Simulation summary

We ran MACE-MPA-0+D3(BJ) (machine-learned potential) on TiPBr (P3m1) (under biaxial strain of -0.5% in the (0001) plane) and found that its strain-induced change in total energy is 0.295 meV per atom and its mean in-plane stress (negative in compression) is -0.419 GPa.
We ran PBEsol on SnSi$_2$Ge$_3$ (Imm2) (uniaxial strain ∥ [010]: -3%, transverse dimensions constant) and found that its strain-induced change in total energy is 9.796 meV per atom and its uniaxial tensile stress (negative in compression) is -4.593 GPa.